DFT results

## amorphous Al2O3 with 7.2 OH groups/nm², I atom (in a molecule with no bond to the surface; accepting 2 H bonds from O) of intact adsorbed SiH2I2, at a coverage of 0.90/nm²
r2SCAN ΔSCF on r2SCAN+rVV10 geometries results
remark: its lab check passed, but had no case like this; one small patch, and a learned potential made the glass; the surface is metastable, as it has a lower form; partly dissociated, with a bond stretched by over 18%; a bond of the surface opens
I 3d5/2 core ionization energy (relative to the vacuum level of the surface with no adsorbate, calibrated using one experimental peak): 623.67 eV

## Pd_5 cluster supported on a MoS2 monolayer, not reacted with the substrate
PBEsol results
remark: the same calculation in r2SCAN+rVV10 missed its lab check
energy of the heaped or upright form less the flat-lying form: 0.05 eV